Simulation summary

## RaBa23Bi15O60(NO4) (R3m, rhombohedral)
r2SCAN meta-GGA results
atomic volume: 18.3 Å^3/atom

## Al4HfCSe6 (F-43m), (331) surface
r2SCAN meta-GGA results
remark: perhaps lowered by a distortion
surface formation energy: 0.73 J/m^2